formula & symmetry & case & functional & lattice thermal conductivity along c at 300 K by the Boltzmann equation in r2SCAN [W/(m K)] \\
\hline
AgMgGaTe₃ & C222₁ & temperature: 300 & r²SCAN+rVV10 & 2.01 \\